First-principles data

Q: What does hybrid DFT (HSE06) give for W2CrMn in Fm-3m (remark: doubtful: a missing or small moment may come from starting with too little spin, or none)?
A: The average DOS within approximately ±0.2 eV of the Fermi level is 0.438 states/eV per atom, the ⟨vF⟩ is 4.610 10⁵ m/s, the G_Hill is 159.9 GPa, the isotropic Young's modulus in the Voigt–Reuss–Hill (VRH) scheme is 410.0 GPa, the elastic stiffness coefficient c11 is 532.2 GPa and the elastic stiffness coefficient c12 is 203.6 GPa.